DFT results

Within HSE06, BaMnB₂O₅(11-1) surface (space group P2₁/c) (a half-occupied layer of Ba termination above O, from the bulk band edges) is found to have an ionization energy of 4.2 eV.
The neutral V(S) defect in orthorhombic GeS (S-rich) was studied in r2SCAN+rVV10, where its unrelaxed formation energy equals 2.83 eV and its change of net moment equals 0.0 μB.
N on S's site in Mg2ZnS3 (space group Cc) (site 4a at 0.38 0.24 0.62) was studied in r2SCAN with HSE06 band edges (remark: further charges may be stable), where its transition level above valence band (+3/+2) equals 0.28 eV, its transition level below conduction band (+3/+2) equals 3.81 eV, its transition level above valence band (+2/0) equals 0.32 eV, its transition level below conduction band (+2/0) equals 3.78 eV, its transition level above valence band (0/-1) equals 1.05 eV and its transition level below conduction band (0/-1) equals 3.04 eV.
The Se(Br) defect in K₈At₅Br₃ (space group R-3m) (in the growth that favours it most) was studied in r2SCAN+rVV10 with HSE06 band edges (remark: further charges may be stable), where its formation energy with Fermi level in mid gap equals 0.69 eV.
Within r2SCAN+rVV10 with HSE06 band edges, the V(Au) defect in AgAuTeSe₃ (space group P2₁/m) (in the growth that favours it most) (remark: further charges may be stable) is found to have a formation energy with Fermi level in mid gap of 1.06 eV.
The Zr(Y) defect in YBiSe₃ (space group P2₁/m) (in the growth that favours it most) was studied in r2SCAN+rVV10 with HSE06 band edges, where its formation energy with Fermi level in mid gap equals 0.13 eV.
Within r2SCAN with HSE06 band edges, the V(Zr) defect in La₄Zr₃O₁₂ (space group P1) (site 1a at 0.84 0.7 0.46, in the growth that favours it most) is found to have a formation energy with Fermi level at valence band top (charge +4) of 0.42 eV, a formation energy with Fermi level at valence band top (charge +1) of 3.27 eV, a formation energy with Fermi level at valence band top (charge 0) of 4.75 eV, a formation energy with Fermi level at valence band top (charge -1) of 6.25 eV and a formation energy with Fermi level at valence band top (charge -4) of 12.16 eV.
Cu₃Sn(0001) surface (space group P6₃/mmc) (Cu₃Sn termination above Cu₃Sn) was studied in r2SCAN, where its surface energy equals 1.0 J/m2.
The Si(Al) defect in α-Al₂O₃ (space group R-3c) was studied in r2SCAN with HSE06 band edges, where its unpaired electrons (charge +1) equals 0.00, its unpaired electrons (charge 0) equals 1 and its unpaired electrons (charge -1) equals 0.00.
LaRhC₂(100) surface (space group P4₁) (Rh₂C₃ termination above La₂C) was studied in r2SCAN, where its work function equals 4.0 eV.
Y₂CoF₈(11-1) surface (space group C2/m) (F termination above YF, F and F, from the bulk band edges) was studied in r2SCAN+U, where its electron affinity equals 3.0 eV.
Sc on Zr's site next to Y on Zr's site in monoclinic ZrO2 (space group P21/c) was studied in r2SCAN, where its binding energy (positive if they attract) (Sc_Zr(-1) + Y_Zr(-1) → Sc_Zr–Y_Zr(-2)) equals -0.13 eV.
Within r2SCAN with HSE06 band edges, Ho substituting for Cu in Cu2B2SeS3 (space group C2, monoclinic) (at the allowed chemical potentials that minimize its formation energy) (remark: further charges may be stable) is found to have a formation energy with Fermi level at valence band top (charge +2) of 2.24 eV, a formation energy with Fermi level at valence band top (charge +1) of 3.73 eV, a formation energy with Fermi level at valence band top (charge 0) of 5.28 eV, a formation energy with Fermi level at valence band top (charge -1) of 7.70 eV and a formation energy with Fermi level at valence band top (charge -2) of 10.02 eV.
LaRuSi₂(100) surface (space group P2₁/m) (La termination above Si) was studied in r2SCAN, where its work function equals 2.8 eV.
Within DD-RSH-CAM, the V(Se) defect in Sc₂Se₃ (space group Fddd) (site 16e at 0.37 0.12 0.12) (remark: further charges may be stable) is found to have a transition level above valence band (+2/+1) of 1.65 eV, a transition level below conduction band (+2/+1) of 0.06 eV, a transition level above valence band (+1/0) of 1.70 eV and a transition level below conduction band (+1/0) of 0.02 eV.
Within HSE06, the Nb(Mo) defect in K₅Na₃Mo₄O₁₆ (space group P1) (site 1a at 0.01 1.01 0.72) (remark: further charges may be stable) is found to have a transition level above valence band (+1/-1) of 2.24 eV and a transition level below conduction band (+1/-1) of 3.64 eV.
ErNiSi₃(010) surface (space group Cmmm) (2 Si termination above Ni) was studied in r2SCAN, where its surface energy equals 2.1 J/m2.
Within HSE06, MgHfO₃(10-14) surface (space group R-3) (a half-occupied layer of O termination above 2 O and MgHf, from the bulk band edges) is found to have an electron affinity of 1.6 eV.
F vacancy in BaCuSF (space group P4/nmm) (in the growth that favours it most) was studied in r2SCAN with HSE06 band edges, where its formation energy with Fermi level in mid gap equals 1.76 eV.
The neutral V(Rh) defect in CaRh₂Si₂ (space group I4/mmm) (Rh-rich) was studied in r2SCAN, where its defect formation energy equals 3.1 eV.
ZnRhF₆(0001) surface (space group R-3) (a half-occupied layer of Zn termination above 3 F) was studied in r2SCAN, where its outer atoms move out from slab middle (Zn) equals -2.00 Å.
Within HSE06, the O(N)-Hᵢ associate in beta-Si₃N₄ (remark: the host may rearrange around O_N(-1)) is found to have a binding energy (positive if they attract) (O_N(-1) + H_i(-1) → O_N–H_i(-2)) of -0.09 eV.
Within r2SCAN, NiAs-type IrSn(10-11) surface (space group P6₃/mmc) (Sn termination above Ir) is found to have a work function of 4.4 eV.
The Hᵢ defect in ZnBeSi₂N₄ (space group I-4) was studied in r2SCAN with HSE06 band edges, where its transition level above valence band (+1/-1) equals 3.68 eV and its transition level below conduction band (+1/-1) equals 1.10 eV.
Within r2SCAN, YNi₄As₂(100) surface (space group P4₂/mnm) (Y termination above Ni) is found to have a work function of 2.8 eV.
The (101) surface of Zr9Pt11 (space group I4/m) (ending in ZrPt over Pt) was studied in r2SCAN, where its work function equals 4.0 eV.
Within r2SCAN+rVV10 with HSE06 band edges, the Li(Mg) defect in Mg₃TeSe₂ (space group Cc) (site 4a at 0.03 0.24 0.5) (remark: further charges may be stable) is found to have an emission width at 300 K (electron capture at charge 0) of 0.45 eV.
Within r2SCAN with HSE06 band edges, the Al(Te) defect in ScAlTeO₆ (space group P-31c) (remark: further charges may be stable) is found to have a unpaired electrons (charge 0) of 3, a unpaired electrons (charge -2) of 1 and a unpaired electrons (charge -3) of 0.00.
Within r2SCAN+U, the random-alloy phase of CaSn₀.₃₇₅V₀.₆₂₅O₃ (space group Pnma) is found to have a mixing energy of 22.1 meV/atom, an interaction parameter of 0.471 eV per shared site, a density of 4.79 g/cm³ and a volume above Vegard's law of 0.5 %.
Within DD-RSH-CAM, Si on S's site in tetragonal SiS2 (space group I-42d) (remark: further charges may be stable) is found to have a transition level above valence band (+4/+2) of 0.87 eV, a transition level below conduction band (+4/+2) of 4.03 eV, a transition level above valence band (+2/+1) of 1.45 eV, a transition level below conduction band (+2/+1) of 3.46 eV, a transition level above valence band (+1/0) of 1.88 eV and a transition level below conduction band (+1/0) of 3.03 eV.
The Hᵢ defect in ordered Mg₀.₅Cd₀.₅Se (space group P-4m2) was studied in HSE06, where its transition level above valence band (+1/-1) equals 1.85 eV and its transition level below conduction band (+1/-1) equals 0.64 eV.
The (101) surface of CsAgO (space group I4/mmm) (ending in half a plane of Cs over O) was studied in r2SCAN+rVV10, where its outer atoms move out from slab middle (Cs) equals -0.10 Å.